Crystal  System  Method  Remark  Result
SiO$_2$/4H-SiC(11$\bar{2}$0) interface  C atom (bonded to 1 H at 1.10 Å and 3 Si at 1.85 to 1.86 Å; bonded to the added H; 0.7 Å into the 4H-SiC from the interface) at a Si vacancy with added 2 H (charge -1; spin moment 1 μB; 2.1 Å into the 4H-SiC from the interface) in a stack  r2SCAN ΔSCF on HSE06 geometries  atoms' shifts narrowly missed their lab check; one small model of the interface; the mean of any spin-split line  C 1s BE shift vs. the same atom without the defect -0.59 eV
α-cristobalite SiO2(101) with 2.4 OSiMe3 and 2.4 OH per nm²  C atom (in a molecule with no bond to the surface; bonded to 3 H and C) of intact adsorbed butanal, coverage 0.61 per nm²  r2SCAN ΔSCF on r2SCAN+rVV10 geometries  not checked against measurements; one of several forms of this termination; at best metastable, as a reacted form is lower  core-level C 1s binding-energy shift (relative to C bonded to 3 H and C in gaseous butanal) -0.66 eV; initial-state part of the C 1s shift (relative to C bonded to 3 H and C in gaseous butanal) 0.13 eV; final-state (screening) part of the C 1s shift (relative to C bonded to 3 H and C in gaseous butanal) -0.79 eV
hydroxylated monoclinic HfO2(001), with 7.6 bridging OH per nm²  C atom (bonded to H and 2 O) of intact adsorbed HCOOH, coverage 0.95 per nm²  PBEsol ΔSCF on r2SCAN+rVV10 geometries  not checked against measurements; at best metastable, as a reacted form is lower; less sure, as electrons probably drifted into a level that the hole pulls down  C 1s core-electron binding energy shift (ΔCEBE) from C attached to H and 2 O in gaseous HCOOH -1.27 eV
H-covered Ru(0001) (θ = 1 ML, fcc sites)  C atom (in a molecule with no bond to the surface; bonded to 3 H and Si; one of 3 alike) of intact adsorbed trimethyl(pyrrolidino)silane, θ = 0.99 nm⁻²  RPBE ΔSCF on r2SCAN+rVV10 geometries  not checked against measurements; the hole is probably overscreened in this small cell  core-level C 1s binding-energy shift (relative to C bonded to 3 H and Si in gaseous SiMe3(NC4H8), after adding the adsorbate-free surface's work function) -0.86 eV